Simulation summary

KLuCr$_2$O$_8$ (space group #164) by r²SCAN => nearest-neighbour Cr–O distance 1.59 Å, nearest-neighbour Lu–O distance 2.18 Å, nearest-neighbour K–O distance 2.88 Å
C$_{10}$H$_2$N$_4$O$_8$Pb$_3$ (space group #15) by r2SCAN+rVV10 => V$_{zz}$ at the H nucleus 2.90 ×10²¹ V/m², H quadrupolar asymmetry parameter η$_Q$ 0.08, magnitude of e²qQ/h at the H site 0.201 MHz, highest zero-field quadrupole resonance frequency of the H nuclei 0.154 MHz
Zn$_3$Co$_3$(AsO$_4$)$_4$ (space group #14) by r2SCAN+U => ΔE$_{hull}$ 37 meV per atom, theoretical density 4.81 g/cm^3
Li$_2$PbGeBr$_6$ (space group #146) by r2SCAN+rVV10 => electron effective mass m$_n$* (density of states) 5.1 m_0, effective density of states for electrons at T = 300 K 2.9e+20 cm^-3, energy separation to the next conduction band 0.03 eV, hole effective mass m$_h$* 1.3 m_0, hole density-of-states effective mass 1.3 m_0, effective density of states in the valence band at 300 K 3.6e+19 cm^-3